Simulation summary

r2SCAN+rVV10 gives the band of the Si-Cl stretch of Cl bonded to Si (one mode per cell) at the reacting site before the step SiCl2(g) + Cl* → SiCl3* (at a surface Si atom) on Cl:Si(001)-2×1 (cell area 2.4 nm²) (remark: not checked against measurements; this method's intensities are noisy on Si and Ge, and weak ones by twofold or more) an infrared band strength per cell for out-of-plane polarisation of 13 km/mol. r2SCAN+rVV10 predicts that the band of the Si-O stretch of OH bonded to Hf and Si (mixed with the motion of the slab's own bonds; one mode per cell) at the reacting site before the step O-HfCl3* + N2H4 → O-HfCl2(NHNH2)* + HCl (earlier: HfCl4 binds at O-H and loses Cl as HCl) on α-cristobalite SiO2(101) with 4.9 single silanols per nm² (1.6 nm² cell) (remark: not checked against measurements; less sure, as it couples to atoms that were held) has an infrared band strength per cell for out-of-plane polarisation of 40 km/mol.